[r2SCAN] PdRu2 (space group P-3m1, #164): computed band gap = 0.00 eV
[r2SCAN] Cu2Ru4Ta3 (space group I4/mmm, #139): density = 13.51 g/cm³, energy above competing phases = 61 meV/atom, cohesive energy = 6.55 eV/atom, states at Fermi level = 0.63 per eV per atom
[r2SCAN+rVV10] AlScSr3N4 (space group Pnna, #52), neutral nitrogen vacancy defect, N-rich limit: formation energy = 3.69 eV
[r2SCAN+U] Ni16GdBa14KO32 (space group Pm, #6): density = 5.94 g/cm³, energy above competing phases = 55 meV/atom
[r2SCAN] AlZnNi2 (210) surface (space group Fm-3m, #225), ISPIN = 1: surface energy = 2.09 J/m2
[r2SCAN] TaCs2F7 (space group P1, #1): density = 4.96 g/cm³, energy above competing phases = 36 meV/atom, cohesive energy = 4.99 eV/atom
[r2SCAN+U] Sc7IrMo8O32 (space group P1): computed band gap = 0.50 eV
[r2SCAN+rVV10] BiPb2Te3I (space group R3m, #160): formation energy = -0.41 eV/atom
[r2SCAN+rVV10] In2Ag2GeSe6 (111) surface (space group Cc, #9): surface energy = 0.45 J/m2
[r2SCAN+rVV10] Ga12Ba32O (space group P-1, #2): shear modulus = 8 GPa, Young's modulus = 21 GPa
[r2SCAN] ordered Mg0.5Cd0.5S (112) surface (space group P-4m2, #115): surface energy = 0.57 J/m2
[r2SCAN] NaCl-type manganese mononitride: magnetic moment = 0.00 μB/atom
[r2SCAN+rVV10] BeHgO2 (space group P21, #4): bulk modulus = 75 GPa
[r2SCAN] GaCdON (space group Pca21, #29): shear modulus = 53 GPa, Young's modulus = 143 GPa
[r2SCAN+U] Sr2TbMoO6 (space group C2/m) (remark: 4f moments left out): magnetic moment = 0.00 μB/atom
[r2SCAN] Ca2SnO4 (calcium orthostannate) (space group Pbam, #55): formation energy = -2.74 eV/atom